At the GFN1-xTB (tight binding) level, AlInGa6N8 (#1) shows a ΔE_mix vs. Cm InGa3N4 and Cm AlGa3N4 of -11.36 meV per atom.